{"compound": "AlB2-type ZrB2", "space_group": "P6/mmm, #191", "method": "r²SCAN+rVV10", "density of states within about 0.4 eV of the Fermi level [states/eV per atom]": 0.103}
{"compound": "Au5Cu3", "space_group": "Cmmm, #65", "system": "neutral Au-site vacancy (V_{Au}) (site 2 of 3), simulation box of 32 atoms", "method": "rev-vdW-DF2", "density of states within about 0.4 eV of the Fermi level [states/eV per atom]": 0.303}
{"compound": "Pt5Al", "space_group": "P-62m, #189", "system": "neutral H interstitial (H_{i}), simulation box of 36 atoms", "method": "DFT-LDA", "density of states within about 0.4 eV of the Fermi level [states/eV per atom]": 0.892}
{"compound": "La2Rh4Ga3Al", "space_group": "P-4m2, #115", "system": "neutral Rh on the Ga site (Rh_{Ga}) (5-fold site), simulation box of 30 atoms", "method": "HISS", "density of states within about 0.4 eV of the Fermi level [states/eV per atom]": 0.407}
{"compound": "Mg4Ta3TiN8", "space_group": "R-3m", "system": "neutral Mg vacancy (site 2 of 2), 32-atom cell", "method": "HSE06 hybrid DFT", "density of states within about 0.4 eV of the Fermi level [states/eV per atom]": 0.203}
{"compound": "NiSi", "space_group": "Pmmn", "method": "DFT (PBEsol)", "density of states within about 0.4 eV of the Fermi level [states/eV per atom]": 0.280, "shear modulus (Hill average) [GPa]": 78.19, "Young's modulus (Hill average) [GPa]": 206.1, "Poisson's ratio (Hill average)": 0.318, "longitudinal speed of sound in a polycrystal [km/s]": 6.778, "transverse speed of sound in a polycrystal [km/s]": 3.502, "measured": "NiSi (Pnma): Young's modulus 132 GPa (average in polycrystalline thin film)"}
{"compound": "SnPtSe4", "space_group": "P-3m1, #164", "method": "r²SCAN+rVV10", "density of states within about 0.4 eV of the Fermi level [states/eV per atom]": 0.153}
{"compound": "Nb12Al3Sn", "space_group": "Pmmm", "method": "HSEsol", "density of states within about 0.4 eV of the Fermi level [states/eV per atom]": 0.912}